First-principles data

Crystal	System	Theory	Remark	Result
clean tungsten (110) surface	reaction Ru(tmm)(CO)3 → C7H5O3Ru* + H* (by C-H scission; Ru(tmm)(CO)3 = tricarbonyl(trimethylenemethane)ruthenium) at a full inhibitor layer of aniline (bound by aniline → C6H6N* + ½ H2; 2.7 per nm²), 1.48 nm² cell	r²SCAN+rVV10	not checked against measurements; an unconfirmed saddle	TS energy relative to separated reactants 0.81 eV; activation energy from the adsorbed state 1.53 eV; change in transition-state energy due to the inhibitor (inhibited − uninhibited, most favorable site on each) 6.59 eV
clean ruthenium (0001) surface	bis(cyclopentadienyl)nickel adsorbed on a full inhibitor layer of (dimethylamino)trimethylsilane (bound by SiMe3(NMe2) → SiC5H14N* + ½ H2; 1.9 per nm²), 1.57 nm² cell	r²SCAN+rVV10	not checked against measurements	energy of molecular adsorption, with negative values meaning bound -0.52 eV
clean copper (100) surface	reaction Ru(EtCp)2 → C14H17Ru* + H* (by C-H scission; Ru(EtCp)2 = bis(ethylcyclopentadienyl)ruthenium), 1.01 nm² cell, gas at 10 Pa	transition-state theory on optB88-vdW//r²SCAN+rVV10	r2SCAN+rVV10 missed its lab check on sticking probabilities; assumes that the H is carried off; crowded by its periodic images	common logarithm of the net per-site reaction rate in s⁻¹ at 150 °C, competition from other reactions ignored -0.6; common logarithm of the net per-site reaction rate in s⁻¹ at 250 °C, competition from other reactions ignored -0.6; common logarithm of the net per-site reaction rate in s⁻¹ at 350 °C, competition from other reactions ignored -0.6; common logarithm of the net per-site reaction rate in s⁻¹ at 450 °C, competition from other reactions ignored -0.6
β-Si3N4(0001) with 6.0 OH and 6.0 NH per nm², carrying the product of O-H* + RuCpEt(CO)2 → O-Ru(C5H5)(CO)2* + C2H6	reaction Ru(C5H5)(CO)2* + H2 → RuH(C5H5)(CO)2* + H* (with that H on an atom that held the fragment), 1.50 nm² cell, gas at 10 Pa	transition-state theory on ωB97M-V//r²SCAN+rVV10	not checked against measurements; a by-product's leaving isn't counted; a product has no bond to the surface, and might desorb; other bonds change too; the slab has a lower form	common logarithm of the net per-site reaction rate in s⁻¹ at 150 °C, competition from other reactions ignored -13.4; common logarithm of the net per-site reaction rate in s⁻¹ at 250 °C, competition from other reactions ignored -10.1; common logarithm of the net per-site reaction rate in s⁻¹ at 350 °C, competition from other reactions ignored -7.9; common logarithm of the net per-site reaction rate in s⁻¹ at 450 °C, competition from other reactions ignored -6.4